hexagonal UCuGe (space group P-6m2), (11-20) surface, 8.2 Å thick film by LDA => surface energy γ 1.90 J m-2
monoclinic Y3Au4Ga2 (space group C2/m), (001) surface, 7.7 Å thick film by HSE06 (remark: doubtful: it includes the strain energy of another functional's geometry) => surface energy γ 1.10 J m-2
Fe6Ga (space group R-3m), (0001) surface, 5.7 Å film by PET-OMat-S (machine-learned potential) => surface energy γ 2.87 J m-2
monoclinic CsVCl6 (space group C2/m), (010) surface, 10.3 Å thick film by WC (remark: doubtful: it includes the strain energy of another functional's geometry) => surface energy γ 0.04 J m-2
tetragonal MgHg4STe4 (space group I-4m2), (100) surface, 6.8 Å thick film by r2SCAN+D3(BJ)-ATM => surface energy γ 0.30 J m-2
orthorhombic Li2SnO3 (space group Cmc21), (100) surface, 5.0 Å thick film by r2SCAN+rVV10 (remark: doubtful: it includes the strain energy of another functional's geometry) => surface energy γ 0.80 J m-2
orthorhombic K2AuCoO4 (space group Amm2), (010) surface, 4.4 Å thick film by r2SCAN => surface energy γ 0.21 J m-2
hexagonal RbZnP (space group P-6m2), (11-20) surface, 10.1 Å thick film by MACE-MPA-0 (machine-learned potential) => surface energy γ 0.43 J m-2
Au3Cu2Zn3 (space group P-62m), (10-10) surface, 12.1 Å film by PET-OMat-S (machine-learned potential) => surface energy γ 0.87 J m-2
monoclinic Sr2ScSbO6 (space group P21/c), (010) surface, 5.7 Å thick film by r2SCAN+rVV10 => surface energy γ 1.56 J m-2
Al2SbBi (space group I-42d), (110) surface, 17.7 Å film by PBEsol => surface energy γ 0.56 J m-2
OsAl2 (space group I4/mmm), (001) surface, 8.3 Å film by HSE06 (remark: doubtful: it includes the strain energy of another functional's geometry) => surface energy γ 2.22 J m-2